First-principles data

When the F–Ne pair (neutral atoms, isolated) (lowest-energy electronic solution found, interaction potential in units of the bare nucleus–nucleus Coulomb energy) is calculated with scalar-relativistic r²SCAN (remark: not checked against measurements), the screening function at an interatomic distance of 1.3 Å is 0.00577, the screening function at an interatomic distance of 1.4 Å is 0.00375, the screening function at an interatomic distance of 1.5 Å is 0.00240, the screening function at an interatomic distance of 1.6 Å is 0.00151, the screening function at an interatomic distance of 1.8 Å is 0.000556 and the screening function at an interatomic distance of 2 Å is 0.000167.